Calculated properties

OH/H-terminated Si(100)-(2×1) (one of each per dimer, all OH on the same side of the dimer row), C atom (in a molecule with no bond to the surface; bonded to 3 H and N; one of 2 alike) of intact adsorbed 1,3-dimethylimidazol-2-ylidene, coverage = 0.85/nm2 by r²SCAN+rVV10 (remark: the surface is metastable, as it has a lower form; at best metastable, as a reacted form is lower) -> d(C–H) 1.09 angstrom, d(C–N) 1.45 angstrom, height h above the top non-H atom of the adsorbate-free slab 1.9 angstrom
bare Cu(100), C atom (in C2H5; bonded to 3 H and C) of the adsorbed product of the step ZnEt2 → ZnEt* + Et*, coverage 0.99 per nm² by r²SCAN+rVV10 (remark: the product may have lower forms) -> d(C–H) 1.10 angstrom, interatomic distance between bonded C atoms 1.52 angstrom, height h above the top non-H atom of the adsorbate-free slab 2.6 angstrom